{"compound": "Mo4ReS9Te", "space_group": "Cm, No. 8", "system": "(001) in-plane biaxial strain of -2.4%, no out-of-plane cell relaxation", "method": "HSE06+D3(BJ)", "calculated energy band gap [eV]": 0.00}